First-principles data

r2SCAN meta-GGA predicts that SrCaCo₂O₅ (Pmmm) has a calculated lowest direct bandgap of 0.52 eV.